{"formula": "YAlGe", "sg": "Cmcm", "xc": "r2SCAN", "calculated band-gap energy [eV]": 0.00}
{"formula": "monoclinic NOSb", "sg": "No. 9", "case": "ε_biax = +1% in the (001) plane", "xc": "r2SCAN", "lowest zone-center optical phonon frequency (negative if imaginary) [cm-1]": 129.9, "average high-frequency dielectric constant": 3.886, "polarization-averaged long-wavelength refractive index": 1.971}
{"formula": "tetragonal CaCl4Cu2", "sg": "No. 111", "xc": "r2SCAN+D3(BJ)", "remark": "without LO-TO splitting", "top zone-centre optical mode [cm-1]": 287}
{"formula": "orthorhombic AuGeY2", "sg": "No. 38", "xc": "PBEsol", "E_form [eV/atom]": -0.93}
{"formula": "Zr2SSe2Te", "sg": "Cm", "xc": "LDA", "density of states within about 0.2 eV of the Fermi energy [states/eV per atom]": 0.109}
{"formula": "cubic CaGaNbOs", "sg": "No. 216", "xc": "PET-MAD-S 1.6+D3(BJ) (machine-learned potential)", "compression modulus [GPa]": 162}
{"formula": "cubic CuPRu", "sg": "No. 216", "xc": "r2SCAN+SOC", "density of states within about 0.2 eV of the Fermi energy [states/eV per atom]": 0.469, "mean carrier speed at the Fermi energy [10⁵ m/s]": 6.330}
{"formula": "trigonal GeI6TlY", "sg": "No. 149", "xc": "LDA", "E_form [eV/atom]": -1.22}
{"formula": "tetragonal FGdTe", "sg": "No. 129", "xc": "HSE06", "calculated band-gap energy [eV]": 0.91}
{"formula": "hexagonal Mg5O6Zn", "sg": "No. 187", "case": "ε_biax = +1% in the (11-20) plane", "xc": "PBEsol", "ΔE vs. the undeformed cell [meV per atom]": 1.141, "mean in-plane normal stress in the tension-positive convention [GPa]": 1.816}
{"formula": "monoclinic AsAu2Ca4P", "sg": "No. 10", "xc": "r2SCAN", "mean atomic volume [Å³ per atom]": 27.1}
{"formula": "CoPSe", "sg": "P213", "xc": "r2SCAN", "remark": "without LO-TO splitting", "top zone-centre optical mode [cm-1]": 406}